According to r2SCAN+rVV10, a-Si21.4Mg12.2Al4.6O61.8 (remark: a learned potential made the glass) has a mass density of 2.686 g/cm³, an elastic modulus of 87.8 GPa, a cation coordination number (mean) of 4.30, an average distance between bonded atoms of 1.791 Å and a ΔE_f of -3.00 eV atom⁻¹.
At the r2SCAN with HSE06's shift level, amorphous Ge26Se56Te18 (remark: a learned potential made the glass) shows an index of refraction at 1550 nm of 2.768.
At the r2SCAN+rVV10 level, a-Si0.831C0.104N0.065:H (23 at.% H, 2.295 g/cm3) (remark: a learned potential made the glass) shows an elastic modulus of 109 GPa, a mean coordination of 3.94, an average distance between bonded atoms of 2.226 Å, a ΔE_f of 0.101 eV atom⁻¹ and a pressure of 2.9 GPa.
At the r2SCAN with HSE06's shift level, amorphous La63Hf37 oxide (remark: a learned potential made the glass) shows a theoretical optical band gap E_g from the Tauc plot of 5.25 eV and an index of refraction at 633 nm of 2.067.
At the r2SCAN level, a-La18.6Si17.9O63.6 (remark: a learned potential made the glass) shows a formation energy E_f of -3.369 eV atom⁻¹.
According to r2SCAN, a-In30.1Zn6.4Mg5.9O57.5 (remark: a learned potential made the glass) has a static relative permittivity ε_r of 15.4.
At the r2SCAN level, amorphous Zr54Hf38Lu8 oxide (remark: a learned potential made the glass) shows a static relative permittivity ε_r of 21.6.
At the r2SCAN with HSE06's shift level, a-Al25Ti7.3La6.2O61.5 (remark: a learned potential made the glass) shows a theoretical optical band gap E_g from the Tauc plot of 4.69 eV and an index of refraction at 633 nm of 1.857.
According to r2SCAN with HSE06's shift, amorphous germanium-tellurium-selenium (23 at.% Ge, 39 at.% Te and 38 at.% Se) (remark: a learned potential made the glass; this method failed a lab check: Tauc gap, between like materials) has a theoretical optical band gap E_g from the Tauc plot of 1.01 eV.
At the r2SCAN with HSE06's shift level, amorphous Si82Ti18 oxide (remark: a learned potential made the glass) shows a theoretical optical band gap E_g from the Tauc plot of 5.18 eV and an index of refraction at 633 nm of 1.580.
According to r2SCAN with HSE06's shift, a-Ti14.1Hf9.7W4.7Ta2.8O68.7 (remark: a learned potential made the glass) has a theoretical optical band gap E_g from the Tauc plot of 4.11 eV and an index of refraction at 633 nm of 2.172.
At the r2SCAN level, amorphous Si54N41C5 at 2.751 g/cm³ (remark: a learned potential made the glass) shows a static relative permittivity ε_r of 10.7.
According to r2SCAN+rVV10, amorphous Al65Si35 oxynitride with 42% N (remark: a learned potential made the glass) has a mass density of 3.020 g/cm³, an elastic modulus of 177 GPa, a cation coordination number (mean) of 4.23, an average distance between bonded atoms of 1.797 Å and a ΔE_f of -2.27 eV atom⁻¹.
According to r2SCAN+rVV10, a-Hf20.7Zr3.7Te9O66.7 (remark: a learned potential made the glass) has a mass density of 7.688 g/cm³, an elastic modulus of 105 GPa, a cation coordination number (mean) of 5.86, an average distance between bonded atoms of 2.092 Å and a ΔE_f of -3.00 eV atom⁻¹.
According to r2SCAN+rVV10, amorphous In56Ge29W15 oxide (remark: a learned potential made the glass) has a mass density of 6.295 g/cm³, an elastic modulus of 90.6 GPa, a cation coordination number (mean) of 5.36, an average distance between bonded atoms of 2.028 Å and a ΔE_f of -1.88 eV atom⁻¹.
At the r2SCAN+rVV10 level, amorphous Si70Ti21Al9 oxide (remark: a learned potential made the glass) shows a mass density of 2.465 g/cm³, an elastic modulus of 68.4 GPa, a cation coordination number (mean) of 4.13, an average distance between bonded atoms of 1.683 Å and a ΔE_f of -3.03 eV atom⁻¹.
According to r2SCAN+rVV10, a-ZTO (Zn:Sn = 68:32) (remark: a learned potential made the glass) has a mass density of 6.183 g/cm³, an elastic modulus of 117 GPa, a cation coordination number (mean) of 4.87, an average distance between bonded atoms of 2.029 Å and a ΔE_f of -1.65 eV atom⁻¹.
According to r2SCAN, amorphous Zn52Sn33W15 oxide (remark: a learned potential made the glass) has a static relative permittivity ε_r of 15.0.
At the r2SCAN with HSE06's shift level, a-SiC0.23N0.41 (2.700 g/cm3) (remark: a learned potential made the glass; this method failed a lab check: refractive index) shows an index of refraction at 633 nm of 3.161.
According to r2SCAN+D3, amorphous Ge26Te59.9Se14.1 (remark: a learned potential made the glass) has a formation energy E_f of 0.0151 eV atom⁻¹.
According to r2SCAN with HSE06's shift, a-Zr10Hf9Ta7.4Ti5.8O67.9 (remark: a learned potential made the glass) has a theoretical optical band gap E_g from the Tauc plot of 4.48 eV and an index of refraction at 633 nm of 2.155.
At the r2SCAN+rVV10 level, a-In$_{0.39}$Sn$_{0.35}$Zr$_{0.26}$O$_{1.805}$ (remark: a learned potential made the glass) shows a mass density of 6.407 g/cm³, an elastic modulus of 118 GPa, a cation coordination number (mean) of 5.93, an average distance between bonded atoms of 2.119 Å and a ΔE_f of -2.28 eV atom⁻¹.
According to r2SCAN with HSE06's shift, amorphous gallium-germanium-tellurium (22 at.% Ga, 36 at.% Ge and 42 at.% Te) (remark: a learned potential made the glass) has an index of refraction at 1550 nm of 4.247.
According to HSE06, amorphous As27Sb23Ge8Te34.4Se7.6 (remark: a learned potential made the glass) has a theoretical gap without tail states of 1.37 eV.